Zr3RuW2Si3 (Amm2, No. 38) by MACE-MPA-0 (machine-learned potential) -> formation energy -0.72 eV/atom
ZrPtS4 (Imma, No. 74) by PET-MAD-S 1.6 (machine-learned potential) -> formation energy -1.05 eV/atom
RbKLa2Mg4O8 (I4/mmm) by PBE (remark: doubtful: it includes the strain energy of another functional's geometry) -> formation energy -2.24 eV/atom
Pb2Si3Ge5 (Imm2, No. 44) by PBEsol -> formation energy 0.17 eV/atom